Calculated properties

PBE0-D3(BJ)//ωB97X-D3(BJ) run on gas-phase EI fragmentation pathway WFCl4 + e⁻ → WCl4 + F⁺ + 2e⁻ (remark: not checked against measurements) finished: thermochemical onset at 0 K = 21.66 eV
r2SCAN+rVV10 run on Ca/Si co-substituted wurtzite AlN with cation-site fractions of 8.33% Ca and 8.33% Si, (0001) film, ε_xx = ε_yy = -3%, single SQS cell (Al40Ca4Si4N48) finished: volume per cation site = 20.62 Å³, c/a ratio = 1.684, mean u parameter = 0.3730, mean in-plane stress (tensile positive) = -13.9 GPa
ωB97M-V//ωB97X-D3(BJ) run on an intermediate of the gas-phase ligand exchange ScCl3 + Al(C2H5)3 → Sc(C2H5)Cl2 + Al(C2H5)2Cl, singlet, with both the old and the new bonds (remark: not checked against measurements) finished: H_rel (298 K, separated reactants as zero) = -150.9 kJ/mol
RPBE + transition-state theory with r2SCAN vibrations run on RhSi (rhodium silicide) (space group Pnma, No. 62), paired Rh and Si vacancies (remark: the same calculation in r2SCAN missed its lab check on diffusion in compounds; a lower path may exist) finished: lg D of the migrating defect in the [100] direction (a axis), D in cm² s⁻¹, 300 °C = -13.5
HISS run on interstitial F in amorphous In-Zn-O with an In/Zn atomic ratio of 5/1, fluoride site at q = -1, F–In bond lengths 2.14 and 2.21 Å, Fermi level at the CBM, referenced to ½F2 (remark: a learned potential made the glass; not checked against measurements; one site in one model) finished: E_form, charge state -1 = -3.55 eV
HSE06 on r2SCAN+rVV10 geometries run on 5-layer MoSe2 film in the AbA/BcB/CaC/AbA/BcB configuration, sites labeled bottom to top, uppercase for anions and lowercase for cations (remark: not checked against measurements) finished: average electrostatic potential at the atoms of layer 2 relative to those of layer 1 (layers numbered from the bottom) = -38.7 mV, average electrostatic potential at the atoms of layer 3 relative to those of layer 2 (layers numbered from the bottom) = -47.9 mV, average electrostatic potential at the atoms of layer 4 relative to those of layer 3 (layers numbered from the bottom) = -48.1 mV, average electrostatic potential at the atoms of layer 5 relative to those of layer 4 (layers numbered from the bottom) = -54.5 mV
r2SCAN+rVV10 on rev-vdW-DF2 geometries run on adsorbate-free AlN(10-10), ordered monolayer of the thiol C18H38S (R-SH → RS* + H*, R = octadecyl, H* on a surface anion), 4.32 molecules/nm², 2 per cell (remark: not checked against measurements) finished: grafting energy per molecule from the vapour onto the ungrafted surface (favourable when negative) = -4.58 eV
r2SCAN with semicore states run on amorphous In-Ga-Zn oxide (In:Ga:Zn = 3:1:2), Zn atom (bonded to 4 O at 1.90 to 2.06 Å), defect-free, quenched sample 4 (remark: such values missed their lab check; a learned potential made the glass) finished: ⁶⁷Zn quadrupole coupling C_Q (eQV_zz/h) = 34.8 MHz